| Formula | Space group | Method | Remark | Excess enthalpy over a mechanical mixture of I4/mcm CaTaNO2 and I4/mcm ZnTaNO2 [meV per atom] |
|---|---|---|---|---|
| tetragonal Ta4ZnCa3N4O8 | P-42m, tetragonal | MACE-MPA-0+D3(BJ) (machine-learned potential) | doubtful: the cell and its end members may not have kept one structure | 8.184 |
| tetragonal Ta4Zn3CaN4O8 | P-42m, tetragonal | DFT-PBEsol | doubtful: the cell and its end members may not have kept one structure | 1.160 |